Computed values

crystal	space group	system	functional	remark	result
VCrPt6	P-6m2	-	MACE-MPA-0 (machine-learned potential)	-	C44 46.82 GPa; Poisson's ratio from the Hill-averaged bulk and shear moduli 0.349; speed of sound (longitudinal, polycrystalline) 4.367 km s⁻¹; transverse elastic wave velocity in the polycrystal 2.101 km s⁻¹; θ_D^el 285.5 K
Ir3AgCu4	Cm	-0.5% biaxial strain in the (001) plane	GAM	-	density of states N(E) averaged over approximately E_F ± 0.2 eV 1.085 states/eV per atom
monoclinic Nb2ZrSe6	No. 12	-	r2SCAN+D3(BJ)	-	calculated band-gap energy 0.00 eV
tetragonal FePtPdNi	No. 119	-	SOGGA	-	formation enthalpy -0.12 eV per atom
rhombohedral Y2PdZnO6	No. 148	-	WC	-	average volume per atom 11.7 Å^3/atom
rhombohedral CaSbS3	No. 148	-	DD-RSH-CAM	-	calculated minimum direct energy gap 3.051 eV
tetragonal BaCoSn3	No. 107	-	HSE06	-	density of states N(E) averaged over approximately E_F ± 0.2 eV 0.341 states/eV per atom
tetragonal Pb2Zn2SeTe3	No. 115	-	LAK	-	direction-averaged hole mass m_h (harmonic mean) 0.459 m₀
rhombohedral MgCd2ZnTe4	No. 160	-1.5% biaxial strain in the (0001) plane	PBEsol	-	average volume per atom 31.8 Å^3/atom
tetragonal K4WO5	No. 79	+1% biaxial strain in the (110) plane	HSE06	-	length of lattice vector c 5.633 angstrom; density ρ 3.826 g/cm^3; mean nearest-neighbour distance 2.159 angstrom; shortest W–neighbor distance in the first coordination shell 1.793 angstrom; distance from tungsten to the furthest atom in its first coordination sphere 1.905 angstrom; lattice strain perpendicular to the (110) planes -1.108 %
PbMgAsO4F	C2/c	-	HSE06	-	formation enthalpy -2.03 eV per atom
La3Cu2	I4/mmm	-	SevenNet-l3i5 (machine-learned potential)	doubtful: it relaxed to a cell whose proportions differ from the given one's by over 8%; without LO-TO splitting	highest phonon wavenumber at q = 0 (without LO–TO splitting) 94 1/cm